Computed values

crystal, symmetry, system, functional, calculated energy band gap [eV], experiment
CaAgCu₂Ni₂, Imm2, -, hybrid DFT (HSE06), 0.0, -
Al, Fm-3m, "(001) surface, 12.0 Å film", DFT (PBEsol), 0.0, "bulk Al (Fm-3m): band gap = 0 eV (a metal, no gap)"